Simulation summary

r2SCAN run on Pb2MgGe2O7 (space group P-421m) finished: calculated electronic band gap = 2.88 eV
r2SCAN+rVV10 run on Li-Mg-Pd-Sn compound LiMgPdSn (space group F-43m), (111) slab finished: surface energy = 1.00 J m⁻²
r2SCAN run on ScMgHf (space group P-3m1) finished: V/N = 23.4 Å^3/atom
r2SCAN+rVV10 run on Th2PaSbO5 (space group P4/nmm), (001) slab finished: work function φ = 5.48 eV